{"compound": "Ba₃In₂OsO₉", "space_group": "Immm", "method": "r2SCAN meta-GGA", "computed E_gap with SO coupling [eV]": 0.00}
{"compound": "Mg4Pt5Sn6", "space_group": "R3m", "method": "r2SCAN meta-GGA", "computed E_gap with SO coupling [eV]": 0.00}
{"compound": "Ba₂AgAu₄In₃", "space_group": "P4̄m2", "method": "r2SCAN meta-GGA", "computed E_gap with SO coupling [eV]": 0.00}
{"compound": "Sc₆BiAs₃P₂", "space_group": "C2/m", "method": "HSE06 hybrid DFT", "computed E_gap with SO coupling [eV]": 0.00}
{"compound": "YCu₂Sn₂", "space_group": "P4/nmm", "method": "r2SCAN meta-GGA", "computed E_gap with SO coupling [eV]": 0.00}
{"compound": "PdPt₃Si₂", "space_group": "Pmc2₁", "method": "HSE06 hybrid DFT", "computed E_gap with SO coupling [eV]": 0.00}
{"compound": "Y₄MgTe₅", "space_group": "I4/m", "method": "HSE06 hybrid DFT", "computed E_gap with SO coupling [eV]": 0.00}
{"compound": "Y₂SnTe", "space_group": "I4₁/amd", "method": "HSE06 hybrid DFT", "computed E_gap with SO coupling [eV]": 0.00}